DFT results

When Au2BaO4 (space group Fmmm, no. 69) (no spin) is calculated with r2SCAN+rVV10, the volumetric mass density is 8.26 g/cm^3 and the cohesive energy E_c is 4.17 eV atom⁻¹.

We ran spin-polarised G0W0@HSE06 on perovskite KNiF3 (space group Pm-3m) and found that its E(lowest unoccupied d) − E_CBM (G₀W₀/HSE06) is 0.00 eV.